amorphous SiO2 with 4.1 OH per nm², reaction O-H* + Ge2H6 → O-GeH2(GeH3)* + H2, 1.45 nm² cell, gas at 10 Pa by transition-state theory on r²SCAN+rVV10 (remark: this method missed its lab check on sticking probabilities; one patch of a glass that a learned potential made; the slab has a lower form) => Arrhenius activation energy of the reaction from the adsorbed state (250 °C) 1.67 eV, log10 of the prefactor of the reaction from the adsorbed state in s⁻¹ (250 °C) 11.7, log10 of the rate constant of the reaction from the adsorbed state in s⁻¹ (250 °C) -4.5, log10 of the reverse rate constant in s⁻¹ (250 °C) -5.9, log10 of the reaction probability per collision (250 °C) -16.2
Si(100)-(2×1), with one OH and one H on each dimer, and every OH on the same side of the row, band of the antisymmetric Si-O stretch of O bonded to two Si (one mode per cell) at the reacting site after the step O-H* + SiMe3(NMe2) → O-SiMe3* + HNMe2, 1.2 nm² cell by r²SCAN+rVV10 (remark: the product may have lower forms) => harmonic wavenumber 1034 cm-1, harmonic wavenumber with D in place of H 1034 cm-1
the gas-phase dissociative ionization e⁻ + GaMe2(Me-amd) → GaMe(Me-amd) + CH3⁺ + 2 e⁻, Me-amd: N,N'-dimethylacetamidinato by ωB97M-V//ωB97X-D3(BJ) (remark: not checked against measurements) => thermochemical threshold energy at 0 K 13.07 eV
aqueous cleavage of the Si-C bond of Si(OH)3-CH2OH (a cluster model of a low-k film, as made or after a plasma) by water, in neat water with 3 additional explicit waters, associative route by r²SCAN-D4/SMD//B3LYP-D4 (remark: this method missed its lab check) => Gibbs energy of the reactant complex relative to the separated reactants (25 °C) 5.0 kJ/mol, Gibbs energy of the intermediate relative to the separated reactants (adduct, 25 °C) 70.2 kJ/mol, Gibbs energy of the second transition state relative to the separated reactants (Si-C breaks and H transfer, 25 °C) 159.7 kJ/mol, Gibbs energy of the product complex relative to the separated reactants (25 °C) -113.3 kJ/mol